Calculated properties

CaS2C2O6Cl6 [R-3]
functional: SOGGA
remark: doubtful: it includes the strain energy of another functional's geometry
formation energy per atom: -1.1 eV atom⁻¹

tetragonal MnNi₁₂Pt₃ [#123]
functional: PBEsol
formation energy per atom: -0.1 eV atom⁻¹